Formula, Space group, Case, Functional, Calculated band gap [eV], experiment
GeZr4O10, I4/mmm, -, DFT-PBEsol, 0.19, -
ScBiFe2O6, R3, at 3 GPa, DFT-PBEsol, 0.83, -
monoclinic InCu7O4, P2/m, -, HSE06+D3(BJ), 0.52, -
β-Si3N4, -, -, DFT-PBEsol, 4.23, Si3N4 (amorphous): band gap 5.0 eV (298 K)
orthorhombic Ge2TeSe, Pmc21, "(001) in-plane biaxial strain of +2.4%, no out-of-plane cell relaxation", hybrid DFT (HSE06), 1.12, -
rhombohedral CaFe4O8, R-3m, -, optB86b-vdW, 0.00, -
α-CaF2, -, uniaxially strained by +0.5% along [001], GW (G0W0 from PBE), 10.38, "unstrained CaF2 (fluorite, Fm-3m): band gap 12.2 eV (low temperature)"
orthorhombic GaAl2BN4, Amm2, -, HSE06@PBE, 2.96, -